Formula	Symmetry	Case	Method	Result
WMo$_{2}$	P4/nmm, No. 129	on the lattice of TaMo2	OFR2	density of states within about 0.2 eV of the Fermi energy 0.556 states/eV per atom
Ga$_{3}$AlNAs$_{3}$	Cm, No. 8	-	DFT-LDA	volume 18.9 Å^3/atom
MgZr$_{4}$Ag	P4/mmm, No. 123	-	EAM (force field)	compression modulus 95 GPa
Cs$_{2}$Sn$_{2}$Cl$_{5}$I	Amm2, No. 38	+1% biaxial strain in the (001) plane	HSE06 hybrid DFT	lowest optical-branch frequency at the BZ center (negative for an imaginary mode) -107.2 cm⁻¹